Simulation summary

At the r2SCAN shifted to the HSE06 gap level, O₆TeY₂ (space group P321, No. 150) shows an onset of direct absorption at 1 per μm of 5.60 eV, a calculated onset above band gap of 0.40 eV, an onset of direct absorption at 10 per μm of 6.07 eV, a direct absorption at 589 nm of 0.00 per μm and an efficiency of an ideal solar cell 0.5 μm thick by direct absorption of 0.0 %.
According to DFT-r2SCAN, CuAl₅Se₈ (copper aluminum selenide) (space group C2, No. 5) has a nearest neighbours (Al–Se) of 2.35 Å and a nearest neighbours (Cu–Se) of 2.42 Å.